Calculated properties

crystal & system & functional & remark & result \\
\hline
the gas-phase reaction TaCl5(py) → TaCl5 + pyridine & py: pyridine & ωB97M(2)//PBE0-D3(BJ) & not checked against measurements & bond dissociation enthalpy at 298 K 128.2 kJ/mol \\
a-In–Ga–Zn–O with cation ratio In:Ga:Zn = 1:1:2 & O atom (neighbours Ga at 1.95 Å (which has 4 O), Zn at 2.05 Å (4 O), Ga at 2.14 Å (3 O), Ga at 2.19 Å (5 O); 2.92 Å from the defect) at an O vacancy (charge 0; the missing O was bonded to 2 Ga and 1 Zn; nearest metals Ga at 1.5 Å, Ga at 1.8 Å, Ga at 3.2 Å, Zn at 3.3 Å and Zn at 3.4 Å) & r2SCAN & such values missed their lab check; a learned potential made the glass; includes a lasting rearrangement of the glass; the sign means little, as η is near 1 & ¹⁷O quadrupole coupling constant (C_Q) -1.70 MHz; η (EFG) 0.90 \\
bare Ge(100), with buckled dimers (p(2×2)) & C atom (bonded to 2 O and C) of intact adsorbed acetic acid, coverage 0.78 per nm² & r2SCAN on r2SCAN+rVV10 geometries & less sure, as electrons probably drifted into a level that the hole pulls down & q_Bader(C) with the core hole (hole charge included) 0.38 e; Bader electrons gained by the adsorbate upon core-hole creation (overestimates the charge transfer) 0.72 \\
bulk CsCl-type IrAl & cell fully optimized at zero pressure & r2SCAN+rVV10 & not checked against measurements & lattice constant a 2.990 Å \\